Within PBEsol, C4Ti5W3 [R3m, #160] (+1% biaxial strain in the (0001) plane) is found to have a strain normal to the (0001) plane of -0.761 %.